Calculated properties

| Formula | Symmetry | Method | Result |
|---|---|---|---|
| WO(P₂O₇) | Pnma | HSE06 | calculated least direct gap 3.54 eV; calculated band gap with spin-orbit coupling 3.53 eV; calculated least direct gap with spin-orbit coupling 3.53 eV |
| calcium silver iridium oxide (Ca₂AgIrO₆) | P1 | HSE06 | calculated least direct gap 1.49 eV |
| Ag2MgSnS4 | P-42m | GW (G0W0 from r²SCAN) | calculated least direct gap 1.79 eV; quasiparticle weight at valence top 0.75; quasiparticle weight at conduction bottom 0.78; calculated band gap with spin-orbit coupling 1.76 eV; calculated least direct gap with spin-orbit coupling 1.76 eV |
| ordered Rb₁.₅Na₀.₅BO₃ | P3̄m1 | HSE06 | calculated least direct gap 1.96 eV |